TaPtAs2Br2 [Pm], sheet, 1 layer
functional: PBE+D3(BJ)
energy of cleavage: 0.44 J/m²

MoO5Sn [P21/m, no. 11], 2D form, 1 layer
functional: vdW-DF-C09
energy of cleavage: 0.71 J/m²

BiGeSbSe4 [R3m, no. 160], 2D form, 1 layer
functional: r2SCAN+rVV10
energy of cleavage: 0.36 J/m²

AlCl3 (aluminium chloride) [C2/m, no. 12], 2D form, 1 layer
functional: PBE+D3(BJ)
energy of cleavage: 0.18 J/m²

Ge2SbScSe5 [P3m1, no. 156], 2D form, 1 layer
functional: LDA
energy of cleavage: 0.39 J/m²

Se4SnTa [P2/m, no. 10], 2D form, 1 layer
functional: PBE+D3(BJ)
energy of cleavage: 0.44 J/m²

BiSbS3 [R3m], sheet, 3 layers
functional: LDA
energy of cleavage: 0.28 J/m²

S4TiV [P2/m, no. 10], 2D form, 2 layers
functional: PBE+D3(BJ)
energy of cleavage: 0.61 J/m²

BN [P-6m2], sheet, 3 layers
functional: non-SCC DFTB+LJ (tight binding)
remark: doubtful: it includes the strain energy of another functional's geometry
energy of cleavage: 0.62 J/m²

GaInO2 [P3m1, no. 156], 2D form, 4 layers
functional: PBE+D3(BJ)
remark: doubtful
energy of cleavage: 0.34 J/m²

SnO (stannous oxide) [Pmn21, no. 31], 2D form, 2 layers
functional: r2SCAN+rVV10
energy of cleavage: 0.38 J/m²

YCI [C2/m], sheet, 1 layer
functional: LDA
energy of cleavage: 0.13 J/m²

GaS [R-3m], sheet, 2 layers
functional: CHGNet 0.3.0+D3(BJ) (machine-learned potential)
energy of cleavage: 0.40 J/m²

Sn3S2Se4 [R3], sheet, 2 layers
functional: PET-MAD-S 1.6+D3(BJ) (machine-learned potential)
energy of cleavage: 0.32 J/m²

Ga2SeTe [P-3m1, no. 164], 2D form, 3 layers
functional: PBE+D4
energy of cleavage: 0.36 J/m²

AgAsBiCl [R3m, no. 160], 2D form, 2 layers
functional: PBE+D3(BJ)
energy of cleavage: 1.06 J/m²

1T-SnSe2 [P-3m1], sheet, 1 layer
functional: PET-OMAD-S+D3(BJ) (machine-learned potential)
energy of cleavage: 0.59 J/m²

GeS2Sb2Te2 [R3m, no. 160], 2D form, 1 layer
functional: rVV10
energy of cleavage: 0.66 J/m²

1T-hafnium diselenide [P-3m1, no. 164], 2D form, 1 layer
functional: PBE+D3(BJ)
energy of cleavage: 0.43 J/m²

CdP2S6Sn [R-3, no. 148], 2D form, 1 layer
functional: r2SCAN
remark: doubtful: it includes the strain energy of another functional's geometry
energy of cleavage: 0.03 J/m²

BiSbTe3 [P2/m, no. 10], 2D form, 2 layers
functional: PBE+D3
energy of cleavage: 0.34 J/m²

C (carbon) [Fmmm, no. 69], 2D form, 2 layers
functional: LDA
energy of cleavage: 0.13 J/m²

PtS2Se2Sn [Pm, no. 6], 2D form, 2 layers
functional: SevenNet-l3i5+D3(BJ) (machine-learned potential)
energy of cleavage: 0.48 J/m²

2H-tungsten disulphide [P63/mmc, no. 194], 2D form, 4 layers
functional: rev-vdW-DF2
energy of cleavage: 0.39 J/m²

PdBr2 [R-3m], sheet, 1 layer
functional: LDA
energy of cleavage: 0.37 J/m²

HfSe4Zr [C2/m, no. 12], 2D form, 1 layer
functional: PET-OMat-S+D3(BJ) (machine-learned potential)
energy of cleavage: 0.44 J/m²

AgP2SbSe6 [C2, no. 5], 2D form, 2 layers
functional: MACE-MPA-0+D3(BJ) (machine-learned potential)
energy of cleavage: 0.33 J/m²

CeLaTe6 [Amm2], sheet, 2 layers
functional: PBE+D3(BJ)
remark: doubtful
energy of cleavage: 0.56 J/m²

GeSe2Sn [Pmc21, no. 26], 2D form, 2 layers
functional: rVV10
remark: doubtful
energy of cleavage: 0.56 J/m²

SSeW [R3m, no. 160], 2D form, 3 layers
functional: PBE+D3(BJ)
energy of cleavage: 0.65 J/m²

Bi3SbSe2Te4 [Cm, no. 8], 2D form, 1 layer
functional: SevenNet-0+D3(BJ) (machine-learned potential)
energy of cleavage: 0.47 J/m²

α-GeSe [Pnma], sheet, 2 layers
functional: rev-vdW-DF2
remark: doubtful
energy of cleavage: 0.48 J/m²